{"formula": "Rb2Na3CrO4", "sg": "No. 72", "xc": "PBE+U", "a [Å]": 5.574, "unit-cell parameter b [Å]": 11.39, "c lattice constant [Å]": 12.05}